rev-vdW-DF2//r²SCAN+rVV10 run on Zr(NMe2)4 adsorbed on bare GaAs(110), coverage 0.74 × 10¹⁴ cm⁻², molecular state (remark: the same calculation in r2SCAN+rVV10 missed its lab check) finished: adsorption energy (negative if bound) = -1.61 eV
r²SCAN+rVV10 run on CH4 on the fluorinated rutile GeO2(110) surface carrying 5.6 terminal and 5.6 bridging F atoms per nm², coverage 0.93 × 10¹⁴ cm⁻², molecular state (remark: not checked against measurements; depends on the slab's thickness) finished: adsorption energy (negative if bound) = -0.15 eV
RPBE//rev-vdW-DF2 run on TaI5/Al3Ta(110) (Al termination, CH3 precoverage 7.2 nm⁻²), lateral cell area: 1.4 nm² (remark: the same calculation in rev-vdW-DF2 missed its lab check on clean surfaces; the layer has a lower arrangement that the search missed) finished: adsorption energy E_ads (negative = bound) = 0.49 eV
r²SCAN+rVV10//rev-vdW-DF2 run on CH3I on Al-terminated NiAl(100) (remark: the same calculation in rev-vdW-DF2 missed its lab check) finished: adsorption energy E_ads (negative = bound) = -0.75 eV, reaction energy to form it from the gases CH4, HI and H2 = -0.02 eV
RPBE-D3//r²SCAN+rVV10 run on SiH2(NEt2)2 adsorbed on Ge(100)-(2×1), with one Cl on each dimer atom, coverage 0.39 per nm², intact (remark: not checked against measurements) finished: adsorption energy (negative if bound) = -0.47 eV
r²SCAN+rVV10 run on hexafluoroacetylacetone (enol) adsorbed on bare Al(111), coverage 0.91 per nm², intact (remark: this method missed its lab check) finished: adsorption energy (negative if bound) = -1.80 eV
rev-vdW-DF2 run on Ni(EtCp)2 adsorbed on Ni/Si-terminated NiSi(111) precovered with 7.8 Ni per nm², 1.54 nm² cell (remark: this method missed its lab check on clean surfaces; an adsorbate's ring lies on the surface, and has nearly left its metal) finished: adsorption energy E_ads (negative = bound) = -2.68 eV
rev-vdW-DF2 run on HCl on P-precovered (6.2 P/nm²) Ru/Si-terminated CsCl-type RuSi(110), lateral cell area: 0.97 nm² (remark: this method missed its lab check on clean surfaces) finished: adsorption energy E_ads (negative = bound) = -0.27 eV
RPBE-D3//r²SCAN+rVV10 run on AlEt3 adsorbed on α-cristobalite SiO2(101) with 4.9 F per nm², coverage 0.61 × 10¹⁴ cm⁻², molecular state (remark: not checked against measurements; counts from the monomer, though the vapour can be largely dimers) finished: adsorption energy (negative if bound) = -0.54 eV
r²SCAN+rVV10//rev-vdW-DF2 run on Mo((CH3)3CN)2Cl2 adsorbed on Mo(110) precovered with 14.3 Al per nm², 1.75 nm² cell (remark: the same calculation in rev-vdW-DF2 missed its lab check on clean surfaces; an adsorbed state may be short-lived; it may split as it lands) finished: adsorption energy E_ads (negative = bound) = -2.97 eV
r²SCAN+rVV10 run on aniline adsorbed on β-Si3N4(10-10) with 4.5 NH2 and 4.5 NH per nm², coverage 0.76 × 10¹⁴ cm⁻², molecular state (remark: not checked against measurements) finished: adsorption energy (negative if bound) = -0.84 eV
rev-vdW-DF2 run on CH3OH coadsorbed with acac on Rh(211) (acac preadsorbed at 1.7 nm⁻²), 1.78 nm² cell, acac: acetylacetonate (remark: this method missed its lab check on clean surfaces) finished: adsorption energy E_ads (negative = bound) = -1.07 eV
optB88-vdW//rev-vdW-DF2 run on Zn(C2H5)2 adsorbed on Ru(0001) with a precoverage of 4.9 C2H5 nm⁻², lateral cell area: 1.02 nm² (remark: the same calculation in rev-vdW-DF2 missed its lab check on clean surfaces; an adsorbed state may be short-lived; the layer has a lower arrangement that the search missed; the search may have missed a lower arrangement of the layer) finished: adsorption energy E_ads (negative = bound) = -1.11 eV
rev-vdW-DF2//r²SCAN+rVV10 run on MgCp2 adsorbed on hydroxylated rutile SnO2(110), with 4.7 terminal OH and 4.7 bridging OH per nm², coverage 0.78 per nm², intact (remark: not checked against measurements; partly dissociated, with a bond stretched by over 18%; the gap nearly closes, so it's sensitive to the cell and method; depends on the slab's thickness) finished: adsorption energy (negative if bound) = -1.13 eV
HSE06-D3//r²SCAN+rVV10 run on SiH2(NEt2)2 adsorbed on fluorinated bixbyite In2O3(111), with 3.4 bridging F per nm², coverage 0.56 × 10¹⁴ cm⁻², molecular state (remark: not checked against measurements; at best metastable, as a reacted form is lower in r2SCAN+rVV10; a bond of the surface opens) finished: adsorption energy (negative if bound) = -2.03 eV
r²SCAN+rVV10 run on ZnEt2 adsorbed on bare 4H-SiC(11-20), coverage 0.93 × 10¹⁴ cm⁻², molecular state (remark: this method missed its lab check; at best metastable, as a reacted form is lower in r2SCAN+rVV10) finished: adsorption energy (negative if bound) = -3.02 eV
optB88-vdW//rev-vdW-DF2 run on I_ad on the Si-terminated NiSi2(111) slab already bearing 1.7 PF3 adsorbates per nm², lateral cell area: 1.15 nm² (remark: the same calculation in rev-vdW-DF2 missed its lab check on clean surfaces; an adsorbed state may be short-lived) finished: adsorption energy E_ads (negative = bound) = -2.65 eV, change in adsorbate binding energy from the clean surface (positive = weakened, negative = strengthened) = -0.12 eV
RPBE-D3//r²SCAN+rVV10 run on EtNH2 adsorbed on bare monoclinic ZrO2(-111), coverage 0.75 × 10¹⁴ cm⁻², molecular state finished: adsorption energy (negative if bound) = -1.41 eV
RPBE//rev-vdW-DF2 run on CoCp(CO)2 adsorbed on Co/Si-terminated CoSi(100) precovered with 6.4 Cl per nm², 1.56 nm² cell (remark: the same calculation in rev-vdW-DF2 missed its lab check on clean surfaces; the surface itself rearranges; the layer rearranges into a higher form than its reference, and a lower one may exist) finished: adsorption energy E_ads (negative = bound) = 0.94 eV, change in adsorbate binding energy from the clean surface (positive = weakened, negative = strengthened) = 1.73 eV
HSE06-D3//r²SCAN+rVV10 run on HfCp(NMe2)3 adsorbed on bare InP(110), coverage 0.68 per nm², intact (remark: the same calculation in r2SCAN+rVV10 missed its lab check) finished: adsorption energy (negative if bound) = -1.60 eV
RPBE-D3//r²SCAN+rVV10 run on N2H4 adsorbed on bare GaN(10-10), coverage 1.01 per nm², intact (remark: not checked against measurements) finished: adsorption energy (negative if bound) = -1.81 eV
RPBE//rev-vdW-DF2 run on Si3H8 on Si-terminated tetragonal WSi2(112) with 4.0 N(CH3)2 nm⁻² preadsorbed, lateral cell area: 1.24 nm² (remark: the same calculation in rev-vdW-DF2 missed its lab check on clean surfaces) finished: adsorption energy E_ads (negative = bound) = 0.26 eV, change in adsorbate binding energy from the clean surface (positive = weakened, negative = strengthened) = -0.02 eV
RPBE//rev-vdW-DF2 run on RuCl2(CO)3 on Al/Ru-terminated RuAl(110) (remark: the same calculation in rev-vdW-DF2 missed its lab check) finished: adsorption energy E_ads (negative = bound) = -2.70 eV, formation energy w.r.t. Ru(s) + CH4(g) + H2O(g) + HCl(g) + H2(g) = 3.40 eV
r²SCAN+rVV10//rev-vdW-DF2 run on adsorbed AlH2(CH3) on the Al/Cu-terminated (001) facet of the η2 phase of CuAl (lattice parameters a > c > b) (remark: the same calculation in rev-vdW-DF2 missed its lab check) finished: adsorption energy E_ads (negative = bound) = -2.47 eV, formation energy relative to Al(s), CH4(g) and H2(g) = -0.72 eV